Computed values

- trigonal Bi₂SbTe₃ in P3̄m1, uniaxial strain ε = -4.5% along [0001]: r2SCAN+D3(BJ) uniaxial stress, positive in tension -1.383 GPa
- ZnAlPSe in R3m: HSE06 calculated band gap 2.95 eV
- tetragonal Hg₄AgAl₃ in P4/mmm: HSE06 density of states within about 0.2 eV of the Fermi level 0.330 states/eV per atom
- tetragonal Fe₅Pt₄Ni in P4/mmm: PBEsol density of states within about 0.2 eV of the Fermi level 0.691 states/eV per atom, spin polarisation near the Fermi level -40.73 %, shear modulus (Hill average) 109.4 GPa, Young's modulus (Hill average) 282.8 GPa, elastic constant C11 449.9 GPa, elastic constant C12 85.56 GPa
- rhombohedral CaRhF₆ in R3̄: PBEsol net moment 0.12 μB per atom
- Sn3Ge6Si5 in R3m: r²SCAN lattice constant a 4.087 Å, lattice constant c 70.24 Å, density 4.571 g/cm³, mean distance to the nearest neighbour 2.456 Å
- cubic Co₃Ga in Pm3̄m, biaxially strained by +2% in the (001) plane: PBEsol+SOC density of states within about 0.2 eV of the Fermi level 1.575 states/eV per atom, largest spin moment on one atom 1.465 μB, largest orbital moment on one atom, in size 0.112 μB
- BaMgSbH in P4/nmm: r²SCAN volume 25.8 Å³ per atom
- cubic HfTaF₆ in Fm3̄m: PBEsol (remark: doubtful: a missing or small moment may come from starting with too little spin, or none) lowest optical phonon at the zone centre (negative if imaginary) 87.76 cm⁻¹
- rhombohedral RaSnH₆ in R3̄: PBEsol lowest optical phonon at the zone centre (negative if imaginary) 86.62 cm⁻¹
- tetragonal CsNa₂BiSe₄ in I4̄2m: vdW-DF-cx elastic constant C33 22.24 GPa, elastic constant C44 2.66 GPa, Poisson's ratio (Hill average) 0.362, longitudinal speed of sound in a polycrystal 2.540 km/s, transverse speed of sound in a polycrystal 1.182 km/s, elastic Debye temperature 122.6 K
- Ni5TlAs in P4/mmm: PBEsol volume 12.9 Å³ per atom